Calculated properties

Compound & Symmetry & Case & Functional & Result \\
\hline
CuBS2 & I-42d & -1.2% biaxial strain in the (001) plane & GGA-PBEsol & lowest optical phonon at the zone centre (negative if imaginary) 104.0 cm⁻¹; mean electronic relative permittivity 8.616; long-wavelength refractive index (mean over directions) 2.935 \\
orthorhombic MgO$_5$Zr$_2$ & Cmcm, no. 63 & - & MACE-MPA-0 (machine-learned potential) & lowest optical phonon at the zone centre (negative if imaginary) 71.10 cm⁻¹ \\
NaMoS3 & Pm-3m & at a pressure of 1.5 GPa & MACE-MPA-0 (machine-learned potential) & lowest optical phonon at the zone centre (negative if imaginary) -156.6 cm⁻¹ \\
tetragonal SnF$_2$ (stannous fluoride) & P4$_1$2$_1$2, no. 92 & -0.8% uniaxial strain parallel to [100] & PET-OMat-S (machine-learned potential) & lowest optical phonon at the zone centre (negative if imaginary) 34.72 cm⁻¹ \\
trigonal HgSeTeZn & P3m1, no. 156 & - & GGA-PBEsol & lowest optical phonon at the zone centre (negative if imaginary) 26.61 cm⁻¹ \\
rhombohedral Al$_4$AsGaP$_4$ & R3m, no. 160 & - & r²SCAN & lowest optical phonon at the zone centre (negative if imaginary) 60.79 cm⁻¹ \\
rhombohedral ordered GaP$_{0.5}$Sb$_{0.5}$ & R3m, no. 160 & in the unit cell of Ga$_2$AsSb & PET-OMAD-S (machine-learned potential) & lowest optical phonon at the zone centre (negative if imaginary) 60.87 cm⁻¹ \\
cubic AlMoTi$_2$ & Fm$\bar{3}$m, no. 225 & - & GGA-PBEsol & lowest optical phonon at the zone centre (negative if imaginary) 167.7 cm⁻¹ \\